First-principles data

dissociation of adsorbed CH3CH2CH2 into CH3CHCH2* and H* on Si-terminated TaSi2(10-12)
functional: harmonic transition-state theory on r²SCAN+rVV10//rev-vdW-DF2
remark: the same calculation in rev-vdW-DF2 missed its lab check on barriers
lg(k_fwd/s⁻¹) at 200 °C: 1.9
lg(k_fwd/s⁻¹) at 300 °C: 3.8
lg(k_fwd/s⁻¹) at 400 °C: 5.1
log10 of the reverse reaction rate per site in s⁻¹ at unit coverages and 300 °C: 5.5

methylated amorphous SiO2 (a model of SiOCH), with 2.8 Si-CH3 and 1.4 OH per nm², carrying the product of O-H* + Ru(tmm)(CO)3 → O-Ru(CO)3(tmm·H)*, reaction Ru(CO)3(tmm·H)* + H2 → Ru(CO)2(tmm·H)(H2)* + CO, 1.45 nm² cell
functional: rev-vdW-DF2//r²SCAN+rVV10
remark: not checked against measurements; one patch of a glass that a learned potential made; the precursor's own reaction is doubtful; the slab may have a lower form
reaction energy with the products still adsorbed, referenced to the separated reactants: 1.00 eV
ΔE, separated reactants → separated products: 1.16 eV
energy cost of desorbing the volatile by-product: 0.15 eV

amorphous InGaZnO4, O atom (bonded to 2 In and 1 Ga; 3.06 Å from the defect) at interstitial H (charge -1; as a hydroxyl; nearest metals Zn at 2.4 Å, Zn at 2.6 Å, In at 2.8 Å, In at 2.8 Å and In at 2.9 Å)
functional: r²SCAN
remark: not checked against measurements; a learned potential made the glass; it may ionize in a larger cell; metals trap two of the electrons, and in HSE06 such forms are almost never as stable as charge +1; without the cell's charged background, about 0.2 eV higher per unit of positive charge; with the core hole its sign may differ
initial-state O 1s core-level binding energy shift relative to the O average in the defect-free film: 0.17 eV
initial-state O 1s core-level binding energy shift relative to the same atom in the defect-free structure: -0.06 eV

clean Cu2O(111), ordered monolayer of the thiol C12H26S (R-SH → RS* + H*, R = dodecyl, H* on a surface anion), 1-molecule cell, 3.23 molecules/nm²
functional: BEEF-vdW on rev-vdW-DF2 geometries
remark: not checked against measurements; a non-stoichiometric surface may be more stable; includes a rearrangement of the surface
average reaction energy per adsorbate (uncoated surface and gas as reference, negative = favourable): -2.28 eV